crystal; space group; system; functional; remark; result; observed
AgP₂VS₆; -; neutral point defect P_S (site 3 of 3) in a sheet, 20 atoms/cell; DFT-PBEsol; not the ground state; "near-Fermi-level density of states (DOS, window half-width ≈ 0.4 eV) 0.337 states/eV per atom; DOS spin polarization near EF 29.75 %; net spin magnetization integrated over the cell 2.952 μ_B; largest local spin magnetic moment μ_spin 1.277 μ_B"; -
CaNi₅In; C2/m, no. 12; -; DFT-r2SCAN; -; "near-Fermi-level density of states (DOS, window half-width ≈ 0.4 eV) 0.870 states/eV per atom; DOS spin polarization near EF -37.43 %; largest local spin magnetic moment μ_spin 0.470 μ_B"; -
In₅NP₄; Cm, no. 8; neutral point defect V_In (site 2 of 5), 30 atoms/cell; DFT-PBEsol; doubtful: the moment doesn't fit the electron count, so bands are partly filled on this k-mesh; "net spin magnetization integrated over the cell 0.777 μ_B; largest local spin magnetic moment μ_spin 0.125 μ_B"; -
IrB₃(112̄0) slab; P6̄m2, no. 187; 5.8 Å thick layer; r2SCAN+D3(BJ)+SOC; doubtful; near-Fermi-level density of states (DOS, window half-width ≈ 0.2 eV) 0.350 states/eV per atom; -
AsSeCl; -; neutral point defect As_Se in a sheet, 36 atoms/cell; DFT-PBEsol; -; work function 5.79 eV; -
MgZnGeO4; Imma; -; vdW-DF-C09; -; alloy formation enthalpy from the Fd3̄m parent compounds Mg₂GeO₄ and Zn₂GeO₄ -5.417 meV atom⁻¹; -
Ta₄WC₂N₃; Cm, no. 8; neutral point defect C_N (site 1 of 3), 30-atom supercell, referenced to the pure elements; DFT-r2SCAN; -; formation energy 2.14 eV; -
CdZn₅S₄Te₂; P3m1, no. 156; point defect Bi_Te (site 1 of 2), sublattice concentration 1/8; DFT-HSE06; doubtful: it includes the strain energy of another functional's geometry; substitutional energy 2.04 eV; -
AuAl; Pnma, no. 62; point defect Fe_Au, Fe doping level: 12.5%; DFT-r2SCAN; -; "lattice constant a 6.091 angstrom; lattice parameter b 3.495 angstrom; unit-cell parameter c 6.315 angstrom; mean distance between the dopant and its 10 nearest neighbours 2.729 angstrom; relative change in volume per atom -2.599 %"; -
RbLi2AcBi2; P-3m1; (11-20) surface, 9.8 Å film; DFT-r2SCAN; -; ionisation energy 3.41 eV; -
Sc₂Se₃(010) slab; Fddd, no. 70; 8.0 Å thick layer; HISS; -; computed energy band gap 2.18 eV; bulk Sc2Se3 (Fddd): band gap 2.13 eV
CrP; P6̄m2, no. 187; point defect S_P, S doping level: 25%; DFT-r2SCAN; -; near-Fermi-level density of states (DOS, window half-width ≈ 0.4 eV) 0.512 states/eV per atom; -
Cu₂HgSiS₄; Pmn2₁, no. 31; -; HISS; -; "computed largest eigenvalue gap in the neighborhood of the Fermi level 2.288 eV; computed energy gap between occupied and unoccupied states 2.288 eV"; -
Rb4BeP2; R-3m; (11-20) surface, 14.4 Å film; DFT-r2SCAN; -; ionisation energy 2.46 eV; -
BaSr₃Zr₄O₁₂; Pm, no. 6; neutral point defect V_O (site 3 of 8), 40-atom supercell, referenced to the pure elements; DFT-HSE06; doubtful: it includes the strain energy of another functional's geometry; formation energy 6.72 eV; -
PtAu₂; P3̄m1, no. 164; -; DFT-r2SCAN; -; near-Fermi-level density of states (DOS, window half-width ≈ 0.4 eV) 0.409 states/eV per atom; -
CoPt₂(110) slab; I4/mmm, no. 139; 7.6 Å thick layer; DFT-PBEsol; -; E_surf 2.52 J/m^2; -
ZnBiInS₄; Imma, no. 74; neutral point defect V_In, 28-atom supercell, referenced to the pure elements; DFT (LDA); doubtful: it includes the strain energy of another functional's geometry; formation energy 4.28 eV; -
L12 NbRu3; Pm-3m; Pb substituting for Ru, 1 in 24; r2SCAN+SOC; -; near-Fermi-level density of states (DOS, window half-width ≈ 0.4 eV) 0.980 states/eV per atom; -
Ni4Au2Sn7; -; (001) film, about 8 Å thick (on the ordered crystal's own axes), with Si for the outermost Sn; DFT-HSE06; -; work function 4.84 eV; -
FePtNi; P4mm, no. 99; neutral point defect V_Pt (next to 5 Fe and 8 Pt), 24-atom supercell, referenced to the pure elements; DFT-r2SCAN; -; formation energy 1.52 eV; -
ZrTa₂MoGe₂; Fmm2, no. 42; -; DFT-r2SCAN; -; near-Fermi-level density of states (DOS, window half-width ≈ 0.4 eV) 0.656 states/eV per atom; -
VAu; P4/nmm, no. 129; neutral point defect Oᵢ, 32-atom supercell, referenced to the pure elements; DFT-r2SCAN; -; formation energy 1.57 eV; -
Hf₂PtS₂Te₃Se; Cm, no. 8; -; r2SCAN+D3(BJ); -; "mean bond length at the Se site for 3-fold coordination 2.592 angstrom; mean bond length at the Te site for 3-fold coordination 2.840 angstrom"; -